Simulation summary

[the learned potential PET-MAD (on structures that it relaxed and DFT didn't)] CuY2TlSe4 (#160), ion: Cu, by: vacancy: vacancy-mediated Cu migration barrier (MLIP) = 0.47 eV
[the learned potential PET-MAD (on structures that it relaxed and DFT didn't)] CuTaTc2S4 (P-1), ion: Cu, by: vacancy: vacancy-mediated Cu migration barrier (MLIP) = 0.24 eV, MLIP migration energy for three-dimensional vacancy-mediated Cu diffusion = 0.50 eV